When Nb2WCN2 [Amm2] is calculated with PET-OMat-S (machine-learned potential), the Hill-averaged shear modulus G_H is 221.7 GPa and the modulus of elasticity (Hill average) is 543.9 GPa.
When the (110) surface of zinc-blende GaN [F-43m] (8.0 Å film) is calculated with HSE06@PBE, the calculated band gap is 2.6 eV. Measurements on bulk GaN (zincblende, F-43m) find a band gap of 3.3 eV (0 K).
We ran PET-OMat-S (machine-learned potential) on CdHgZn3S5 [R3m] and found that its enthalpy of formation is -0.6 eV per atom.
When K-site Cs in K2NaCl3 [P-3m1] (1 in 8) is calculated with DFT-PBE (remark: doubtful: it includes the strain energy of another functional's geometry), the ΔE_sub is 0.2 eV.